Computed values

[r2SCAN] amorphous In-Ga-Zn oxide (In:Ga:Zn = 1:3:6), O atom (bonded to 4 Zn; 2.87 Å from the defect) at interstitial H (charge +1; as a hydroxyl; nearest metals Zn at 2.4 Å, Zn at 2.5 Å, Zn at 2.6 Å, Zn at 2.8 Å and Zn at 2.9 Å) (remark: such values missed their lab check; a learned potential made the glass; includes a lasting rearrangement of the glass): C_Q(¹⁷O) = 1.63 MHz, EFG asymmetry parameter η = 0.73
[r2SCAN] underdense amorphous InGaZnO4 of density 5.53 g/cm³, O atom (bonded to 2 In, 1 Ga and 1 Zn; 3.89 Å from the defect) at interstitial H (charge -1; as H on metal; nearest metals In at 1.9 Å, In at 2.0 Å, In at 3.6 Å, In at 3.7 Å and In at 3.7 Å) (remark: such values missed their lab check; a learned potential made the glass; usually not the lowest form at this charge): C_Q(¹⁷O) = -2.26 MHz, EFG asymmetry parameter η = 0.50
[HSE06 on r2SCAN geometries] amorphous In-Ga-Zn oxide (In:Ga:Zn = 3:1:2), O atom (bonded to 1 In and 3 Zn; 3.84 Å from the defect) at an O vacancy (charge +2; the missing O was bonded to 1 In, 1 Ga and 2 Zn; nearest metals Zn at 2.0 Å, Zn at 2.3 Å, In at 2.6 Å, Ga at 2.6 Å and In at 3.3 Å) (remark: such values missed their lab check; a learned potential made the glass; the sign means little, as η is near 1): C_Q(¹⁷O) = 2.14 MHz
[HSE06 on r2SCAN geometries] amorphous In-Ga-Zn-O (In:Ga:Zn = 3:1:1), O atom (bonded to 3 In; to 4 In without the defect; 3.22 Å from the defect) at an O vacancy holding one H (charge +1; as H on metal; the missing O was bonded to 3 In and 1 Ga; nearest metals Ga at 2.0 Å, In at 2.3 Å, In at 2.4 Å, In at 2.5 Å and In at 2.9 Å) (remark: such values missed their lab check; a learned potential made the glass): C_Q(¹⁷O) = -4.03 MHz